crystal	symmetry	system	theory	result
Co1 Ni7 Si8	No. 2	interstitial C atom	r2SCAN meta-GGA	binding energy of a single interstitial C atom -3.08 eV; relaxation volume of one C interstitial 8.7 Å³; net cell magnetic moment change ΔM for one added C atom 0.00 μ_B
Ir1 Pd8 Se15	No. 1	-	r2SCAN+rVV10	cell volume per atom 19.7 Å^3/atom
Co2 In9 Na1	No. 191	-	r2SCAN+rVV10	A({0001})/A$_{total}$ from the Wulff construction 0.2 %
NiGa2Se4	I-4	no spin	r2SCAN meta-GGA	cell volume per atom 22.8 Å^3/atom